With DFT (r2SCAN), we obtain for Mn diffusion along the (10-11)[1-210] symmetric tilt grain boundary in hcp Ru (remark: this method missed its lab check) an activation enthalpy of diffusion in the [1-210] direction, including any defect formation enthalpy of 3.87 eV, an activation enthalpy of diffusion in the [10-1-2] direction, including any defect formation enthalpy of 4.38 eV, an activation energy in the easiest direction minus the bulk value of -1.11 eV and a Qgb − Qv + E_seg (minimum over directions, E_seg < 0 for segregation) of -1.35 eV.